At the LDA level, the Ti-Au-Zn compound TiAuZn2 (P4/mmm, No. 123) shows a density of states within about 0.2 eV of the Fermi energy of 0.919 states/eV per atom and a mean Fermi speed of 3.656 10⁵ m/s.

According to OFR2, the tin lead silicide Sn2PbSi (I-42d, No. 122) (-2% axial strain in the [110] direction) has a density of states within about 0.2 eV of the Fermi energy of 0.063 states/eV per atom.

At the SCAN level, the Ba-Mg-Al compound BaMg6Al2 (P4/mmm, No. 123) shows a density of states within about 0.2 eV of the Fermi energy of 0.387 states/eV per atom.

At the MS2 level, the V-Ru compound V2Ru (P-3m1, No. 164) shows a density of states within about 0.2 eV of the Fermi energy of 0.512 states/eV per atom.

At the PBEsol level, the La-Ir-Al compound LaIrAl3 (I4mm, No. 107) (in the unit cell of LaIrGa3) shows a density of states within about 0.2 eV of the Fermi energy of 0.636 states/eV per atom.

At the HISS level, NiGe2 (nickel digermanide) (Pnnm, No. 58) shows a density of states within about 0.2 eV of the Fermi energy of 0.219 states/eV per atom.

At the optB86b-vdW level, Sn2HfSe5Te (Cm, No. 8) (in the unit cell of HfPt2Se5Te) shows a density of states within about 0.2 eV of the Fermi energy of 0.153 states/eV per atom.

According to rev-vdW-DF2, ZrTaCGe (P-6m2, No. 187) has a density of states within about 0.2 eV of the Fermi energy of 0.541 states/eV per atom.

According to optB88-vdW, the hafnium gallium nitride Hf2GaN (R3m, No. 160) (at 10 GPa) has a density of states within about 0.2 eV of the Fermi energy of 0.345 states/eV per atom and a mean Fermi speed of 5.053 10⁵ m/s.

At the AM05 level, the Sc-Ir-Ag compound Sc3Ir2Ag (P4/mmm, No. 123) (remark: doubtful) shows a density of states within about 0.2 eV of the Fermi energy of 0.445 states/eV per atom.

At the HSE06 level, VNb4 (C2/m) (remark: doubtful: it relaxed to a cell whose proportions differ from the given one's by over 8%) shows a density of states within about 0.2 eV of the Fermi energy of 1.074 states/eV per atom.

At the HSE06 level, the La-Ag-In compound La2Ag3In (Cm, No. 8) shows a density of states within about 0.2 eV of the Fermi energy of 0.587 states/eV per atom.

At the HSE06 level, the tantalum zirconium titanium nitride TaZrTi2N4 (Pmm2, No. 25) shows a density of states within about 0.2 eV of the Fermi energy of 0.345 states/eV per atom.

According to LAK, the calcium hafnium antimonide CaHfSb2 (R3m, No. 160) has a density of states within about 0.2 eV of the Fermi energy of 0.224 states/eV per atom and a mean Fermi speed of 5.756 10⁵ m/s.

At the LDA level, ThSi2-type YSi2 (I41/amd) (+1.5% uniaxial strain along [100]) shows a density of states within about 0.2 eV of the Fermi energy of 0.449 states/eV per atom.

At the PBEsol+SOC level, the Pt-Ag-Au compound Pt8AgAu (P2/m, No. 10) shows a density of states within about 0.2 eV of the Fermi energy of 1.248 states/eV per atom.

According to HSEsol, the Mg-Cu-Al compound MgCu2Al3 (P4/mmm, No. 123) has a density of states within about 0.2 eV of the Fermi energy of 0.250 states/eV per atom.

At the PBEsol level, W3Ti (Fm-3m) (on the lattice of W3Mo) (remark: doubtful) shows a density of states within about 0.2 eV of the Fermi energy of 0.781 states/eV per atom.

Measurements on unstrained PtMn (P4/mmm) find an ordered moment of 4.3 μB (for Mn, atomically ordered). According to r2SCAN+SOC, the Pt-Mn compound PtMn (Pm-3m, No. 221) (in the unit cell of NiMn) has a density of states within about 0.2 eV of the Fermi energy of 0.427 states/eV per atom, a largest atomic spin magnetic moment of 3.877 μ_B and a maximum absolute local orbital moment of 0.067 μ_B.

At the r2SCAN+rVV10 level, MnPt5 (Cmmm) (+2% biaxial strain in the (010) plane) shows a density of states within about 0.2 eV of the Fermi energy of 0.818 states/eV per atom, a spin polarization near the Fermi level of 21.29 % and a largest atomic spin magnetic moment of 4.176 μ_B.

At the r2SCAN level, the tungsten germanide WGe (P4/nmm, No. 129) shows a density of states within about 0.2 eV of the Fermi energy of 0.188 states/eV per atom and a mean Fermi speed of 4.569 10⁵ m/s.

According to r2SCAN+rVV10, MoZrSe3Te (P3m1, No. 156) (at 1 GPa) has a density of states within about 0.2 eV of the Fermi energy of 0.359 states/eV per atom.

At the PBEsol level, the lanthanum scandium sulfide LaScS2 (R-3m, No. 166) (in the unit cell of LaYS2) shows a density of states within about 0.2 eV of the Fermi energy of 0.589 states/eV per atom, a mean Fermi speed of 5.316 10⁵ m/s, a direction-averaged ω_p of 5.118 eV, an in-plane Drude plasma frequency of 4.881 eV, a c-axis Drude plasma frequency of 5.561 eV and a direction-averaged ρλ of 12.68 10⁻¹⁶ Ω m².

According to MS2, the Ca-Zn-Ni compound Ca2ZnNi2 (Immm, No. 71) ((100) plane strained biaxially by +1.6%, remaining dimensions unchanged) has a density of states within about 0.2 eV of the Fermi energy of 0.502 states/eV per atom.

At the r2SCAN+rVV10 level, the Y-Au-Al compound YAu2Al (Fm-3m, No. 225) shows a density of states within about 0.2 eV of the Fermi energy of 0.402 states/eV per atom.

At the rVV10 level, RuO2 (ruthenium dioxide) (P4_2/mnm, No. 136) (sheared by +1.8% between the [110] and [001] axes) shows a density of states within about 0.2 eV of the Fermi energy of 0.618 states/eV per atom, a strain energy of 1.172 meV atom⁻¹ and a shear stress component of 1.929 GPa.

According to WC, the hafnium niobium oxide HfNbO4 (I-4m2, No. 119) (at 4 GPa) has a density of states within about 0.2 eV of the Fermi energy of 0.796 states/eV per atom.

At the WC level, the Ta-Rh-Au compound TaRhAu2 (P4/mmm, No. 123) shows a density of states within about 0.2 eV of the Fermi energy of 1.213 states/eV per atom and a mean Fermi speed of 2.539 10⁵ m/s.

According to HSE06, the lead telluride PbTe3 (P4/mmm, No. 123) (remark: doubtful: the k-mesh, or the interpolation on it, may be too coarse) has a density of states within about 0.2 eV of the Fermi energy of 0.318 states/eV per atom and a mean Fermi speed of 14.24 10⁵ m/s.

According to HSE06, Sc2TeSe (P-6m2) has a density of states within about 0.2 eV of the Fermi energy of 0.458 states/eV per atom and a mean Fermi speed of 3.945 10⁵ m/s.

According to PBEsol, ordered CaCuSb0.5As0.5 (P-6m2, No. 187) has a density of states within about 0.2 eV of the Fermi energy of 0.197 states/eV per atom, an isotropic shear modulus μ (Hill approximation) of 39.91 GPa, a modulus of elasticity (Hill average) of 98.96 GPa, a single-crystal elastic constant C11 of 155.7 GPa, a single-crystal elastic constant C12 of 55.40 GPa and a single-crystal elastic constant C13 of 32.68 GPa.

According to WC, the Cu-Au-In compound CuAuIn4 (P4/mmm, No. 123) has a density of states within about 0.2 eV of the Fermi energy of 0.344 states/eV per atom.